DFT results

Compound; Case; Method; Remark; Result
Si(110) with adsorbed H covering the rest of the surface; "band of the bend of SiH bonded to three Si (the higher in wavenumber of 2 such; one mode per cell) at the reacting site after the step Si2H6(g) → SiH3* + SiH3* (at two bonded surface atoms (bare Si and bare Ge)), 1.3 nm² surface cell"; DFT (PBEsol); "not checked against measurements; the product may have lower forms"; IR band intensity per simulation cell (electric field along the surface normal) 0.0 km/mol
W(110) (clean); "band of the umbrella of CH3 bonded to Si and W (mixed with the antisymmetric deformation of CH3 bonded to Si and W; 2 modes per cell) at the reacting site after the step SiMe3(NMe2) → SiMe3* + NMe2*, 1.1 nm² surface cell"; r²SCAN+rVV10; "not checked against measurements; the product may have lower forms"; IR band intensity per simulation cell (electric field along the surface normal) 2.1 km/mol
β-Si3N4(0001) functionalized with NH2 at 6.0/nm² and NH at 6.0/nm²; "band of the antisymmetric Si-C stretch of CH3 bonded to Si (mixed with the rock of CH3 bonded to Si; the lower in wavenumber of 2 such; one mode per cell) at the reacting site after the step N-H* + SiMe3(NMe2) → N-SiMe2(NMe2)* + CH4, 1.5 nm² surface cell"; DFT (PBEsol); "not checked against measurements; the product may have lower forms"; IR band intensity per simulation cell (electric field along the surface normal) 0.0 km/mol
Ge(100)-2×1 saturated with one SH and one H per dimer (SH groups aligned on one side of the row); band of the Ge-S stretch of SH bonded to Ge and Hf (one mode per cell) at the reacting site after the step S-H* + HfCl4 → S-HfCl3* + HCl, 1.3 nm² surface cell; DFT (PBEsol); "not checked against measurements; the product may have lower forms; rough, from few k-points"; IR intensity per cell summed over both in-plane directions 35 km/mol
adsorbate-free GaN(10-10); "band of the rock of CH3 bonded to N (the 3rd highest in wavenumber of 3 such; one mode per cell) at the reacting site after the step SiMe3(NMe2) → SiMe3* + NMe2*, 1.0 nm² surface cell"; rev-vdW-DF2; "not checked against measurements; the product may have lower forms"; IR band intensity per simulation cell (electric field along the surface normal) 0.0 km/mol
amorphous InGaZnO4 with 6.9 OH/nm²; "band of the skeletal bend at N bonded to two C and Si (the higher in wavenumber of 2 such; one mode per cell) at the reacting site before the step O-H* + O-SiH2(NEt2)* → (O)2SiH2* + HNEt2 (earlier: SiH2(NEt2)2 binds at O-H and loses NEt2 as HNEt2), 1.2 nm² surface cell"; r²SCAN+rVV10; "not checked against measurements; one small patch, and a learned potential made the glass"; IR band intensity per simulation cell (electric field along the surface normal) 0.3 km/mol
hydroxylated m-HfO2(-111) surface (OH coverage: 2.3 nm⁻² terminal, 2.3 nm⁻² bridging); "band of the torsion of OH bonded to Hf (mixed with the Hf-O stretch of OH bonded to Hf; one mode per cell) at the reacting site before the step O-H* + AlEt3 → O-AlEt2* + C2H6, 1.3 nm² surface cell"; r²SCAN+rVV10; not checked against measurements; IR band intensity per simulation cell (electric field along the surface normal) 61 km/mol
Ru(0001), with a quarter layer of O in hcp hollows (2×2); band of the symmetric Ru-C stretch of CH bonded to two C and Ru (one mode per cell) at the reacting site after the step RuCp2 → C10H9Ru* + H* (RuCp2 dissociates at a C-H bond of a ring), 1.0 nm² surface cell; r²SCAN+rVV10; "not checked against measurements; the product may have lower forms"; IR band intensity per simulation cell (electric field along the surface normal) 1.7 km/mol
α-cristobalite SiO2(101) surface with 4.9 single silanol groups per nm²; "band of the symmetric Al-C stretch of CH3 bonded to Al (mixed with the rock of CH3 bonded to Al; the higher in wavenumber of 2 such; one mode per cell) at the reacting site after the step O-SiMe3* + Al2Me6 → O-Al2Me5* + SiMe4 (earlier: SiMe3(NMe2) binds at O-H and loses NMe2 as HNMe2), 1.6 nm² surface cell"; DFT (PBEsol); "not checked against measurements; the product may have lower forms"; IR band intensity per simulation cell (electric field along the surface normal) 2.8 km/mol
bixbyite In2O3(111) hydroxylated to 3.4 bridging OH groups per nm²; "band of the In-O stretch of OH bonded to Hf and In (mixed with the symmetric In-O stretch of OH bonded to three In; one mode per cell) at the reacting site after the step O-H* + HfCl4 → O-HfCl3* + HCl, 1.8 nm² surface cell"; r²SCAN+rVV10; "not checked against measurements; the product may have lower forms; less sure, as it couples to atoms that were held"; IR band intensity per simulation cell (electric field along the surface normal) 2.9 km/mol
hydroxylated α-Al2O3(0001), with 15.3 bridging OH per nm²; band of the symmetric C-H stretch of CH3 bonded to N (2 modes per cell) at the reacting site before the step O-H* + O-SiMe2(NMe2)* → (O)2SiMe2* + HNMe2 (earlier: SiMe2(NMe2)2 binds at O-H and loses NMe2 as HNMe2), 1.4 nm² cell; rev-vdW-DF2; not checked against measurements; IR band intensity per simulation cell (electric field along the surface normal) 180 km/mol
AlN(10-10) with all Al on-top sites singly occupied by NH2 and all N on-top sites by H; band of the N-H stretch of weakly hydrogen-bonded NH bonded to Al and Hf (one mode per cell) at the reacting site before the step N-H* + N-Hf(NH2)3* → (N)2Hf(NH2)2* + NH3 (earlier: HfCl4 binds at N-H and loses Cl as HCl, then NH3 replaces the grafted group's Cl with NH2, releasing HCl (three times)), 0.9 nm² surface cell; DFT (PBEsol); "not checked against measurements; another conformer than in r2SCAN+rVV10; rough, from few k-points"; IR intensity per cell summed over both in-plane directions 300 km/mol